Computed values

1. ordered CdS$_{0.6}$Se$_{0.4}$(11$\bar{2}$0) (R3m, rhombohedral), 8.4 Å thick layer: GGA-PBEsol E$_{vac}$ − E$_{CBM}$ 4.36 eV
2. Co-Ni compound CoNi$_4$ (C2/m, monoclinic), (001) face, 10.5 Å thick layer: GGA-PBEsol density of electronic states g(E) within roughly 0.2 eV on either side of the Fermi level 1.508 states/eV per atom, spin polarization P close to the Fermi level -76.78 %, largest single-site spin moment (m$_{max}$) 1.683 Bohr magnetons